DFT results

LaLi<sub>3</sub>Te<sub>3</sub> (R-3) was studied in r2SCAN+rVV10 shifted to the HSE06 gap, where its refractive index extrapolated to infinite wavelength equals 2.43, its high-frequency dielectric constant equals 5.92, its index of refraction at 589 nm equals 2.67, its long-wavelength birefringence equals 0.027, its birefringence Δn at 589 nm equals 0.042 and its Abbe's number equals 6.8. Within r2SCAN+rVV10 shifted to the HSE06 gap, hexagonal sodium bismuthide (P6<sub>3</sub>/mmc) is found to have a refractive index extrapolated to infinite wavelength of 3.25, a high-frequency dielectric constant of 10.5, an index of refraction at 589 nm of 4.12, a long-wavelength birefringence of 0.168, a birefringence Δn at 589 nm of 0.683 and a photon energy hν at the 1 per micron onset of direct absorption of 0.43 eV. AuSeO<sub>4</sub> (P-1) was studied in r2SCAN+rVV10 shifted to the HSE06 gap, where its refractive index extrapolated to infinite wavelength equals 2.58, its high-frequency dielectric constant equals 6.67, its index of refraction at 589 nm equals 1.77, its long-wavelength birefringence equals 1.480, its birefringence Δn at 589 nm equals 1.281 and its photon energy hν at the 1 per micron onset of direct absorption equals 1.11 eV. Within r2SCAN+rVV10 shifted to the HSE06 gap, ScTlSeS (R3m) is found to have a refractive index extrapolated to infinite wavelength of 2.85, a high-frequency dielectric constant of 8.12, an index of refraction at 589 nm of 3.16, a long-wavelength birefringence of 0.159, a birefringence Δn at 589 nm of 0.208 and a photon energy hν at the 1 per micron onset of direct absorption of 2.93 eV. YSrBr<sub>5</sub> (P2<sub>1</sub>/m) was studied in r2SCAN+rVV10 shifted to the HSE06 gap, where its refractive index extrapolated to infinite wavelength equals 1.89, its high-frequency dielectric constant equals 3.57, its index of refraction at 589 nm equals 1.93, its long-wavelength birefringence equals 0.025, its birefringence Δn at 589 nm equals 0.028 and its Abbe's number equals 28. Within r2SCAN+rVV10 shifted to the HSE06 gap, C<sub>15</sub>H<sub>18</sub>INO (P-1) is found to have a refractive index extrapolated to infinite wavelength of 1.78, a high-frequency dielectric constant of 3.16, an index of refraction at 589 nm of 1.82, a long-wavelength birefringence of 0.232, a birefringence Δn at 589 nm of 0.267 and an Abbe's number of 24. Within r2SCAN shifted to the HSE06 gap, PtAc<sub>2</sub>BaO<sub>5</sub> (P4/mbm) is found to have a refractive index extrapolated to infinite wavelength of 2.18, a high-frequency dielectric constant of 4.75, an index of refraction at 589 nm of 2.24, a long-wavelength birefringence of 0.016, a birefringence Δn at 589 nm of 0.015 and an Abbe's number of 25. Within r2SCAN shifted to the HSE06 gap, AgPuF5 (C2/c) is found to have a refractive index extrapolated to infinite wavelength of 1.73, a high-frequency dielectric constant of 3.00, an index of refraction at 589 nm of 1.78, a long-wavelength birefringence of 0.099, a birefringence Δn at 589 nm of 0.147 and an Abbe's number of 13. Within r2SCAN+rVV10 shifted to the HSE06 gap, ytterbium(II) bromide (Pbca) is found to have a refractive index extrapolated to infinite wavelength of 1.92, a high-frequency dielectric constant of 3.70, an index of refraction at 589 nm of 1.98, a long-wavelength birefringence of 0.015, a birefringence Δn at 589 nm of 0.017 and an Abbe's number of 22. Within r2SCAN+rVV10 shifted to the HSE06 gap, monoclinic Ce2 K2 Mn1 Se6 (No. 12) is found to have a refractive index extrapolated to infinite wavelength of 2.59, a high-frequency dielectric constant of 6.71, an index of refraction at 589 nm of 2.31, a long-wavelength birefringence of 0.528, a birefringence Δn at 589 nm of 0.519 and a photon energy hν at the 1 per micron onset of direct absorption of 1.44 eV. NaRbCsBP<sub>2</sub> (C2/m) was studied in r2SCAN+rVV10 shifted to the HSE06 gap, where its refractive index extrapolated to infinite wavelength equals 2.19, its high-frequency dielectric constant equals 4.79, its index of refraction at 589 nm equals 2.44, its long-wavelength birefringence equals 0.341, its birefringence Δn at 589 nm equals 0.558 and its photon energy hν at the 1 per micron onset of direct absorption equals 2.73 eV. Ca8In2SiN4 (Ibam) was studied in r2SCAN shifted to the HSE06 gap, where its refractive index extrapolated to infinite wavelength equals 4.23, its high-frequency dielectric constant equals 17.9, its index of refraction at 589 nm equals 2.75, its long-wavelength birefringence equals 0.104, its birefringence Δn at 589 nm equals 0.700 and its photon energy hν at the 1 per micron onset of direct absorption equals 0.60 eV.